First-principles data

When monoclinic Hf1 S2 Se2 Ti1 (space group Cm) is calculated with DFT-HSE06, the calculated E<sub>g</sub> is 0.74 eV.

We ran SOGGA on Fe3Co3PdNi5 (space group Pmm2) (at 4 GPa) and found that its DOS near E<sub>F</sub> (about ±0.4 eV) is 0.841 states/eV per atom, its spin polarization near E<sub>F</sub> is -50.33 % and its largest on-site spin moment is 2.815 μB.